{"compound": "CaAlSn5", "space_group": "P-3m1", "method": "DFT (r2SCAN)", "cell volume per atom [Å^3/atom]": 31.3}
{"compound": "Cu3ZrO5", "space_group": "P6_3/mmc", "method": "DFT (r2SCAN)", "cell volume per atom [Å^3/atom]": 12.7}
{"compound": "MgV2Se3", "space_group": "P63/mmc", "method": "r2SCAN+rVV10", "cell volume per atom [Å^3/atom]": 18.9}
{"compound": "Sn2(PO4)F", "space_group": "P2_1/c", "method": "r2SCAN+rVV10", "cell volume per atom [Å^3/atom]": 16.2}